Tl2PdF3Br (Amm2), +6.75% shear strain between [001] and [100] by GGA-PBEsol => average electron effective mass 0.85 mₑ